At the HSE06 level, Be2Hf [P6/mmm] shows a DOS within ~0.4 eV of EF of 0.415 states/eV per atom.
At the PBEsol level, Ge2Si5C [P3m1, No. 156] shows a DOS within ~0.4 eV of EF of 0.100 states/eV per atom.
According to r2SCAN, nickel-site iron (FeNi) (site 1 of 4) in CoPdNi4 [Cm, No. 8] (1 in 24) has a DOS within ~0.4 eV of EF of 0.994 states/eV per atom, a spin polarisation of the electronic states near the Fermi level of -71.65 %, a net μ_spin per cell of 33.13 Bohr magnetons and a maximum atom-resolved spin moment of 3.198 Bohr magnetons.
At the PBEsol level, silver-site cadmium (CdAg) (site 4 of 4) in Sr2Ag5Al3 [C222, No. 21] (1 in 15) shows a DOS within ~0.4 eV of EF of 0.376 states/eV per atom.
According to LDA, CoTaNbSe6 [Cm] has a DOS within ~0.4 eV of EF of 0.719 states/eV per atom.
At the rVV10 level, neutral antisite selenium on the tungsten sublattice (SeW) (site 1 of 2) in ordered TaWS1.5Se2.5 [P3m1, No. 156] (48-atom cell) shows a DOS within ~0.4 eV of EF of 0.438 states/eV per atom.
According to PBEsol, Al2B4SbAs5 [Cm] has a DOS within ~0.4 eV of EF of 0.157 states/eV per atom.
At the rMGGAC level, a neutral Sr vacancy in LiSr2RuO6 [Fm-3m] (40-atom cell) shows a DOS within ~0.4 eV of EF of 0.403 states/eV per atom.
At the BEEF-vdW level, Ta3Si5C8 [Pm, No. 6] shows a DOS within ~0.4 eV of EF of 0.333 states/eV per atom.
According to HISS, tantalum-site scandium (ScTa) (site 2 of 2) in TaIr [Pmma, No. 51] (1 in 12) has a DOS within ~0.4 eV of EF of 0.543 states/eV per atom.
At the PBEsol level, titanium-site zirconium (ZrTi) (site 2 of 3) in ordered Hf0.25Ti0.75N [C2/m, No. 12] (1 in 18) shows a DOS within ~0.4 eV of EF of 0.398 states/eV per atom.
At the r2SCAN level, Ge4Si11C [Pm, No. 6] shows a DOS within ~0.4 eV of EF of 0.055 states/eV per atom.
At the r²SCAN+rVV10 level, Ni6InSb [P4/mmm, No. 123] (remark: doubtful: the average over energy may be far from the value at the Fermi level itself, and can even change the other way) shows a DOS within ~0.4 eV of EF of 0.781 states/eV per atom.
At the r²SCAN+D3(BJ) level, neutral hydrogen at an interstitial site (H_i) in MgRhCu2 [P4/mmm, No. 123] (32-atom cell) shows a DOS within ~0.4 eV of EF of 0.438 states/eV per atom.
At the HSE06 level, a neutral Zn vacancy (site 3 of 3) in Sr2AuZn4Sn3 [P-4m2] (30-atom cell) shows a DOS within ~0.4 eV of EF of 0.297 states/eV per atom.
At the HSEsol level, Co4MnAlGa2 [P4/mmm] shows a DOS within ~0.4 eV of EF of 0.434 states/eV per atom, a spin polarisation of the electronic states near the Fermi level of -42.99 % and a maximum atom-resolved spin moment of 3.639 Bohr magnetons.